Compound; Space group; Theory; Result; experimental value
KSiB₆P; #160; r2SCAN+rVV10; "density 2.35 g/cm³; energy above competing phases 198 meV/atom; cohesive energy 5.32 eV/atom"; -
Ca4PtO6; R-3c; r2SCAN+rVV10; "density 5.40 g/cm³; energy above competing phases -5 meV/atom; cohesive energy 5.55 eV/atom"; -
RbMnSe₂; #119; r2SCAN+rVV10; "density 4.48 g/cm³; energy above competing phases 130 meV/atom; cohesive energy 3.40 eV/atom; states at Fermi level 0.42 per eV per atom"; -
NaLi₂Zn₃P₃; #160; r2SCAN+rVV10; "density 3.81 g/cm³; energy above competing phases 100 meV/atom; cohesive energy 2.74 eV/atom"; -
EuSeO₃; #31; r2SCAN meta-GGA; "density 5.44 g/cm³; cohesive energy 4.56 eV/atom"; -
Na₃NbO₄; #121; r2SCAN meta-GGA; "density 2.95 g/cm³; cohesive energy 5.00 eV/atom"; Na3NbO4 (cubic): density = 3.83 g/cm³
Na₂PdS₂; #36; r2SCAN+rVV10; "density 3.67 g/cm³; cohesive energy 3.56 eV/atom"; -
CuPdF₄; #12; r2SCAN meta-GGA; "density 5.33 g/cm³; energy above competing phases 8 meV/atom; cohesive energy 3.53 eV/atom"; -
Sc₃PbN; #221; DFT (PBE); "density 6.53 g/cm³; cohesive energy 5.16 eV/atom; states at Fermi level 0.68 per eV per atom"; -
BaPbO₂; #9; r2SCAN meta-GGA; "density 7.71 g/cm³; energy above competing phases -13 meV/atom; cohesive energy 4.67 eV/atom"; -
Mn₄NF₅; #5; r2SCAN+U; "density 4.17 g/cm³; energy above competing phases 128 meV/atom"; -
Na₄SnO₃; #2; r2SCAN meta-GGA; "density 3.14 g/cm³; energy above competing phases 45 meV/atom"; -
MnAuSb; #216; DFT (PBE); "density 9.29 g/cm³; energy above competing phases 116 meV/atom; cohesive energy 3.16 eV/atom; states at Fermi level 0.10 per eV per atom"; -
Ca₇Se₆Cl₂; #225; r2SCAN+rVV10; "density 3.46 g/cm³; energy above competing phases 187 meV/atom; cohesive energy 4.53 eV/atom"; -
MnNbO3; Im-3; r2SCAN meta-GGA; "density 5.64 g/cm³; cohesive energy 5.94 eV/atom; states at Fermi level 0.44 per eV per atom"; -
EuHfO₃; #74; r2SCAN meta-GGA; "density 9.27 g/cm³; cohesive energy 7.02 eV/atom"; -
Ho₂LuScS₆; #146; r2SCAN+rVV10; density 5.09 g/cm³; -
B1 KF; -; r2SCAN+rVV10; "density 2.62 g/cm³; energy above competing phases -562 meV/atom; cohesive energy 3.87 eV/atom"; density = 2.48 g/cm³ (carobbiite), cohesive energy = 3.79 eV per atom (heats of formation)
Ra₂FePdO₆; #13; r2SCAN+U; "density 7.67 g/cm³; energy above competing phases 30 meV/atom"; -
LaRhPH; I41md; r2SCAN meta-GGA; "density 7.20 g/cm³; cohesive energy 4.87 eV/atom; states at Fermi level 0.425 per eV per atom"; -
Ba3AgGaGeO8; Cm; r2SCAN+U; density 5.85 g/cm³; -
K₂Au₃; #152; r2SCAN meta-GGA; "density 8.26 g/cm³; cohesive energy 2.67 eV/atom; states at Fermi level 0.307 per eV per atom"; -
HgGeF₆; #148; r2SCAN+rVV10; "density 6.25 g/cm³; cohesive energy 3.58 eV/atom"; -
MgP4; P41212; LAK; "density 2.46 g/cm³; energy above competing phases -88 meV/atom"; MgP4 (CdP4 type, P21/c): density = 2.56 g/cm³ (powder, directly measured density)